{"formula": "211 MAX phase Ti2AlC", "case": "+1% [0001] uniaxial strain", "xc": "MS-PBEl", "electronic density of states near the Fermi level (within about 0.2 eV) [states/eV per atom]": 0.337}
{"formula": "C4H4GaI3N2", "sg": "No. 2", "case": "biaxially strained by -3.6% in the (010) plane", "xc": "MS-PBEl", "calculated energy gap [eV]": 2.50}
{"formula": "YLuTi2O6", "sg": "No. 164", "xc": "DFT-PBEsol", "magnetization M [μB per atom]": 0.04}
{"formula": "MnPd", "sg": "P4/mmm", "case": "at 12 GPa", "xc": "DFT-PBEsol", "remark": "not the ground state", "magnetization M [μB per atom]": 2.12}
{"formula": "Sc12AlSn3", "sg": "No. 123", "xc": "MACE-MPA-0 (machine-learned potential)", "remark": "without LO-TO splitting", "maximum zone-center phonon frequency (no LO-TO splitting) [1/cm]": 225}
{"formula": "C5H5BrClN", "sg": "No. 29", "case": "under 1.5 GPa pressure", "xc": "DFT (r2SCAN)", "electron effective mass [m_e]": 2.77}
{"formula": "TiMo2SiN2", "sg": "No. 99", "xc": "PET-OMat-S (machine-learned potential)", "remark": "without LO-TO splitting", "maximum zone-center phonon frequency (no LO-TO splitting) [1/cm]": 575}
{"formula": "Mg2Cd5STe6", "sg": "Cm", "case": "+1% uniaxial strain along [010]", "xc": "hybrid DFT (HSE06)", "calculated energy gap [eV]": 1.78}
{"formula": "Ni7Cu2", "sg": "No. 189", "xc": "SCAN+rVV10", "magnetization M [μB per atom]": 0.53}
{"formula": "C6H4Br2O2Se", "sg": "No. 7", "case": "under 1 GPa pressure", "xc": "r2SCAN+D3(BJ)", "lowest optical-branch frequency at the BZ center (negative for an imaginary mode) [1/cm]": 26.75}
{"formula": "MnCu4Hg5", "sg": "No. 123", "xc": "DFT-PBEsol", "volume per atom [A^3/atom]": 16.1}
{"formula": "Zr4AsSe5", "sg": "No. 12", "case": "biaxially strained by +2.4% in the (001) plane, cell otherwise fixed", "xc": "DFT (LDA)", "electronic density of states near the Fermi level (within about 0.2 eV) [states/eV per atom]": 0.445}